tantalum(V) fluoride in No. 15 by r²SCAN+rVV10 -> field gradient Vzz (Ta) 66.6 ×10²¹ V/m², field gradient's asymmetry (Ta) 0.03, quadrupole coupling size (Ta) 5104 MHz, highest NQR line (Ta) 1094 MHz
Y8GaSn2 in No. 12 by r2SCAN -> field gradient Vzz (Ga) 3.22 ×10²¹ V/m², field gradient's asymmetry (Ga) 0.35, quadrupole coupling size (Ga) 13.3 MHz, highest NQR line (Ga) 6.80 MHz, field gradient Vzz (Sn) 7.80 ×10²¹ V/m², field gradient's asymmetry (Sn) 0.40
La10In3As3 in P-62m by r2SCAN -> field gradient Vzz (In) 3.99 ×10²¹ V/m², field gradient's asymmetry (In) 0.04, quadrupole coupling size (In) 74.4 MHz, highest NQR line (In) 12.4 MHz, field gradient Vzz (As) 5.56 ×10²¹ V/m², field gradient's asymmetry (As) 0.79
InPS4 in C2/m by r²SCAN+rVV10 -> field gradient Vzz (In) -10.3 ×10²¹ V/m², field gradient's asymmetry (In) 0.33, quadrupole coupling size (In) 193 MHz, highest NQR line (In) 31.9 MHz, field gradient Vzz (P) 1.98 ×10²¹ V/m², field gradient's asymmetry (P) 0.85
LaNi3Ir2 in No. 65 by r2SCAN -> field gradient Vzz (La) -6.90 ×10²¹ V/m², field gradient's asymmetry (La) 0.79, quadrupole coupling size (La) 34.3 MHz, highest NQR line (La) 6.86 MHz
MgPd2Cu2 in No. 12 by r2SCAN -> field gradient Vzz (Mg) 0.86 ×10²¹ V/m², field gradient's asymmetry (Mg) 0.36, quadrupole coupling size (Mg) 4.13 MHz, highest NQR line (Mg) 1.21 MHz, field gradient Vzz (Pd) -3.23 ×10²¹ V/m², field gradient's asymmetry (Pd) 0.70
SrAg2VS4 in No. 23 by r2SCAN -> field gradient Vzz (V) 2.49 ×10²¹ V/m², field gradient's asymmetry (V) 0.29, quadrupole coupling size (V) 3.12 MHz, highest NQR line (V) 0.664 MHz, field gradient Vzz (S) 5.16 ×10²¹ V/m², field gradient's asymmetry (S) 0.49
ordered PbZr0.6Ti0.4O3 in No. 35 by r2SCAN -> field gradient Vzz (Ti) 1.97 ×10²¹ V/m², field gradient's asymmetry (Ti) 0.25, quadrupole coupling size (Ti) 11.8 MHz, highest NQR line (Ti) 2.51 MHz
KPmSe2 in No. 166 by r²SCAN+rVV10 -> field gradient Vzz (K) -1.15 ×10²¹ V/m², field gradient's asymmetry (K) 0.00, quadrupole coupling size (K) 1.67 MHz, highest NQR line (K) 0.836 MHz, field gradient Vzz (Se) 0.13 ×10²¹ V/m², field gradient's asymmetry (Se) 0.00
Mg4AuSn in No. 166 by r2SCAN -> field gradient Vzz (Sn) 12.2 ×10²¹ V/m², field gradient's asymmetry (Sn) 0.00
TmAlSi in No. 63 by r2SCAN -> field gradient Vzz (Al) -1.68 ×10²¹ V/m², field gradient's asymmetry (Al) 0.37, quadrupole coupling size (Al) 5.96 MHz, highest NQR line (Al) 1.74 MHz, field gradient Vzz (Si) -1.95 ×10²¹ V/m², field gradient's asymmetry (Si) 0.96
Rb3CdSn4 in No. 59 by r2SCAN -> field gradient Vzz (Cd) -14.0 ×10²¹ V/m², field gradient's asymmetry (Cd) 0.58